Computed values

Task: estimate the DFT (r2SCAN) result for ZrCuGa in F-43m, no. 216.
Answer: net magnetization 0.00 μB/atom

Q: What does r2SCAN+rVV10 give for SrCa2Ru2O7 in Cmc21, no. 36?
A: The volume is 12.3 Å3/atom.

Task: estimate the the study of adsorption in HSE06 (starting from r2SCAN's structures) result for the (101) surface of ZnSc2Se4 in Pnma (slab: large).
Answer: CO adsorption energy (HSE06) -0.45 eV

Q: What does BEEF-vdW give for Sc3Zr3Ni2 in Amm2, no. 38?
A: The volume is 20.2 Å3/atom.

Experimentally, TiO2 (phase not stated) has a shear modulus of 112 GPa (298 K, isotropic average from single-crystal elastic constants) and a Young's modulus of 276 GPa.
Q: What does r2SCAN+U give for titania-B?
A: The modulus of rigidity (G) is 67 GPa and the tensile modulus is 182 GPa.

Q: What does DFT (r2SCAN) give for Hf3Zr3Mo4N6S8Br4F2 in P3?
A: The volume is 19.2 Å3/atom.

Q: What does r2SCAN+rVV10 give for MgBeTe2 in I-42d, no. 122?
A: The B0 is 48 GPa.

Task: estimate the r2SCAN+rVV10, against HSE06's band edges result for Sb_{I} in Mg2InGaI6 in P21/m, no. 11.
Answer: donor depth below Ec 2.08 eV, EA − EV 1.17 eV and ionisation energy of the defect's deepest level with respect to the closer band edge 1.17 eV